compound  symmetry  system  theory  remark  result
Sb2S3  #11  -  r2SCAN + spin-orbit coupling  The undoped crystal's own electrons and holes change the coefficient by 10 μV/K or more up to 10¹⁸ per cm³ at 900 K, and the second set's often at heavier doping and lower temperature too. Those values hang on the gap, and on giving electrons and holes the same relaxation time. r2SCAN usually makes a gap too narrow. HSE06 gives these bands a gap of 1.41 eV  undoped conductivity over relaxation time (600 K) 0.00033 ×10¹⁸ per Ω m s; undoped conductivity over relaxation time (900 K) 0.020 ×10¹⁸ per Ω m s
TiNiZnO4  #74  -  r2SCAN+U  -  rms displacement along one axis at 298 K (Zn) 0.075 Å; rms displacement along one axis at 298 K (Ni) 0.067 Å; rms displacement along one axis at 298 K (Ti) 0.078 Å; rms displacement along one axis at 298 K (O) 0.071 Å
double perovskite FeSr2SbO6  #14  at 300 K  r2SCAN+U  -  lattice thermal conductivity 2.9 W/(m K); isotopically pure lattice thermal conductivity 2.9 W/(m K); lattice thermal conductivity in 100 nm grains 2.6 W/(m K); lattice thermal diffusivity 1.1 mm²/s; isochoric heat capacity 2.68 MJ/(m³ K); heat capacity weighted anharmonic linewidth percent of frequency 3.1
InZnBiS4  #74  electrons as charge carriers  HSE06 + spin-orbit coupling  -  highest power factor over relaxation time (with a coefficient of at least 100 microvolt per K, 300 K) 2.1 ×10¹⁰ W/(m K² s); highest power factor over relaxation time (with a coefficient of at least 100 microvolt per K, 600 K) 7.6 ×10¹⁰ W/(m K² s); highest power factor over relaxation time (with a coefficient of at least 100 microvolt per K, 900 K) 18 ×10¹⁰ W/(m K² s)